r2SCAN with a full core hole gives an O atom (neighbours Ga at 1.98 Å (which has 5 O), Zn at 2.02 Å (6 O), In at 2.22 Å (5 O), In at 2.30 Å (6 O)) in a-InGaZnO (In:Ga:Zn = 2:1:3) (defect-free, quenched sample 3, 1 eV broadening, energy scale calibrated to ZnO's measured peak) (remark: such values missed their lab check; a learned potential made the glass) an onset of the O K-edge absorption (where the cross-section reaches 0.25 Mb) of 531.69 eV, a centroid of the O K-edge absorption (over 528 to 548 eV) of 538.50 eV, a peak energy of the O K-edge absorption (1st of 3 peaks) of 533.1 eV, a peak energy of the O K-edge absorption (2nd of 3 peaks) of 535.3 eV and a peak energy of the O K-edge absorption (3rd of 3 peaks) of 539.3 eV. DFT-r2SCAN gives Co substituting for Si at the coincidence interface of C54 TiSi2(001) with Si-terminated 3C-SiC(111) (most stable site, one solute atom per 0.59 nm², matched at 3:7 surface cells, rotated by 10.7°, SiC strained by 1.6% and 1%, with a the shortest axis and c the longest) (remark: an idealized interface, with no sites tried inside the SiC) a shortest Co-Si distance from the solute of 2.28 Å, a shortest Co-Ti distance from the solute of 2.45 Å, a Bader charge of the Co solute of -0.52 e, a Hirshfeld magnetic moment of the Co solute of 0.52 μB and a Voronoi volume of the Co solute of 13.6 Å³. LAK on r2SCAN geometries predicts that an O atom (bonded to 1 In and 3 Zn; 3.05 Å from the defect) at interstitial H (charge -1; as a hydroxyl; nearest metals Zn at 2.4 Å, Zn at 2.4 Å, Zn at 2.6 Å, Zn at 2.8 Å and In at 2.9 Å) in amorphous InZnO_x (In/Zn = 1/5) (remark: such values missed their lab check; a learned potential made the glass; it may ionize in a larger cell; metals trap two of the electrons, and in HSE06 such forms are almost never as stable as charge +1) has a quadrupole coupling C_Q of ¹⁷O of -3.32 MHz. r2SCAN+rVV10 predicts that the band of the Zn-O stretch of O bonded to Mo and Zn (mixed with the Zn-O stretch of O bonded to Mo and three Zn; one mode per cell) at the reacting site after the step MoO2Cl2 → MoO2Cl* + Cl* on clean wurtzite ZnO(10$\bar{1}$0) (1.3 nm² cell) (remark: the product may have lower forms) has a mean length of the stretching bonds of 1.992 Å, a Cartesian force constant between the bond's two atoms (along the bond) of 3.4 eV/Å² and a share of the named motion in the band of 49 %. r2SCAN on HSE06 geometries gives the O$_{N}$-Al$_{Si}$ associate in sinoite (Si$_{2}$N$_{2}$O) (charge +1, spin 1/2, about C1 symmetry, nucleus: O with 2 Si at 1.61 to 1.64 Å, 2.72 Å from the atom with the most spin) a quadrupole coupling eQVzz/h of ¹⁷O of -5.04 MHz and a net spin on the atom (in its Voronoi cell) of 0.032 electrons. r2SCAN+rVV10 with HSE06 band edges gives a Sc$_{Sb}$ center in orthorhombic Sb$_{2}$Se$_{3}$ (space group Pnma) (on the 4c site with 5 Se neighbours at a mean 2.84 Å, in the growth that favours it most, with chemical potentials relative to the elements of -4.23 eV for Sc and 0 eV for Sb) (remark: not checked against measurements) a formation energy with Fermi level at valence band top (charge +2) of 0.25 eV, a formation energy with Fermi level at valence band top (charge 0) of 0.63 eV and a formation energy with Fermi level in mid gap of 0.63 eV. DD-r2SCAN gives the Mg$_{Hf}$-La$_{Hf}$ associate in ordered Hf$_{0.5}$Zr$_{0.5}$O$_{2}$ (space group Pc) (an ordered alloy, in its lowest form at each charge) (remark: the pair may not be bound; its two charges lie on unlike sites or axes; not checked against measurements) a transition level above valence band (-1/-3) of 2.04 eV, a pressure coefficient of the transition level's height above the valence band (-1/-3) of 13 meV/GPa and a pressure coefficient of the transition level's depth below the conduction band (-1/-3) of 1 meV/GPa. rev-vdW-DF2 gives Zn(C$_{2}$H$_{5}$)$_{2}$ coadsorbed with acac on Mo(110) (acac preadsorbed at 2.3 nm⁻²) (1.75 nm² cell, acac: acetylacetonate) (remark: this method missed its lab check on clean surfaces; it may split as it lands; an adsorbed state may be short-lived; the layer has a lower arrangement that the search missed; the clean surface's cell may differ in width) a change in adsorption energy from the clean surface (positive if weaker) of 0.52 eV. transition-state theory on r2SCAN+rVV10 gives a single Pt adatom on one layer of pseudomorphic Cu on Pt(111) (remark: not checked against measurements; the program warned about an electronic state; the added element's arrangement is assumed; the prefactor is assumed, and may be tenfold off; only a scale, as the barrier is under 3 kT) a rate per path of hopping in the easiest direction (250 °C) of 5.6e+11 s⁻¹ and a rate per path of hopping in the easiest direction (400 °C) of 1.4e+12 s⁻¹. HSE06 + one-dimensional multiphonon theory predicts that the Cl$_{i}$-C$_{Si}$ associate in diamond cubic Si (space group Fd$\bar{3}$m) (net spin 0 μB at charge +1 and 1 μB at charge 0) (remark: from an extrapolated curve; near or past the s-wave limit, so it only shows fast capture; such values missed their lab check badly, and real capture can be far faster) has a direct multiphonon capture cross-section at 300 K (electron capture at charge +1) of 7.7e-13 cm², a direct multiphonon capture cross-section at 150 K (electron capture at charge +1) of 1.4e-12 cm², a direct multiphonon capture cross-section at 450 K (electron capture at charge +1) of 5.2e-13 cm², a direct multiphonon capture coefficient at 300 K (electron capture at charge +1) of 1.6e-05 cm³/s and an activation energy of the capture cross-section near 300 K (electron capture at charge +1) of -0.02 eV. PBEsol on HSE06 geometries gives the Ta$_{Hf}$-La$_{Hf}$ associate in ferroelectric orthorhombic HfO$_{2}$ (charge +1, spin 1/2, about C1 symmetry, nucleus: O with 1 O at 2.07 Å and 4 Hf at 2.19 to 2.32 Å, 2.07 Å from the atom with the most spin) (remark: a lower, rearranged state exists; the electron may be partly the host's own) an isotropic ¹⁷O hyperfine coupling a of -47.0 MHz, an axial ¹⁷O hyperfine coupling b (A∥ = a + 2b) of -56.5 MHz, a quadrupole coupling eQVzz/h of ¹⁷O of -5.19 MHz and a net spin on the atom (in its Voronoi cell) of 0.355 electrons. rev-vdW-DF2//r2SCAN+rVV10 gives the reaction Co* + 2 Cl* + 2 Hacac(g) → Co(acac)2(g) + 2 HCl(g) at the added Co atom (originally bonded to 4 Cl) on CoCl$_{2}$ (10$\bar{1}$4) with one CoCl$_{2}$ unit added (1.49 nm² cell) (remark: r2SCAN+rVV10 missed its lab check on which materials etch; another spin state is close in energy; its electronic state is in doubt) an overall reaction energy per atom removed of 0.92 eV. HSE06 on r2SCAN geometries predicts that an O atom (bonded to 3 In and 1 Zn; 3.17 Å from the defect) at an O vacancy holding one H (charge -1; as H on metal; the missing O was bonded to 2 In and 2 Zn; nearest metals Zn at 2.1 Å, Zn at 2.2 Å, In at 2.5 Å, In at 2.5 Å and In at 3.2 Å) in amorphous InZnO_x (In/Zn = 2/1) (remark: such values missed their lab check; a learned potential made the glass; the structure isn't a minimum in HSE06; it may ionize in a larger cell; metals trap two of the electrons, and in HSE06 such forms are almost never as stable as charge +1; includes a lasting rearrangement of the glass) has a quadrupole coupling C_Q of ¹⁷O of 2.41 MHz. HSE06 on r2SCAN geometries predicts that a Ga atom (bonded to 4 O; 3.07 Å from the defect) at interstitial H (charge +1; as a hydroxyl; nearest metals Ga at 2.5 Å, Ga at 2.6 Å, Ga at 2.7 Å, Zn at 2.9 Å and Ga at 2.9 Å) in amorphous GaZnO_x (Ga/Zn = 2/1) (remark: such values missed their lab check; a learned potential made the glass; includes a lasting rearrangement of the glass; the sign means little, as η is near 1) has a quadrupole coupling C_Q of ⁷¹Ga of 10.1 MHz. DD-PBE0 on HSE06 geometries predicts that the Ga$_{Zr}$-Cl$_{O}$ associate in monoclinic ZrO$_{2}$ (charge -1, spin 1/2, on the O site with 3 Zr at a mean 2.09 Å, about C1 symmetry) (remark: this charge is never the stable one) has a net spin on all the Cl atoms of 0.01 electrons, a net spin on all the Ga atoms of 0.00 electrons, a net spin on all the O atoms of 0.29 electrons and a net spin on all the Zr atoms of 0.70 electrons. HSE06 (partly with r2SCAN force constants) + T-matrix and Boltzmann transport gives an Al$_{i}$ center in zinc-blende GaP (space group F$\bar{4}$3m) (charge +1, no free-carrier scattering, 1e20 defects/cm³, 300 K, relaxation-time approximation) (remark: the same calculation in r2SCAN missed its lab check on dopants that give free carriers; the defect's scattering is probably a little low; may not be converged in the phonon mesh) a phonon frequency (below which 50% of the heat is carried) of 1.2 THz and a phonon mean free path (below which 50% of the heat is carried) of 850 nm.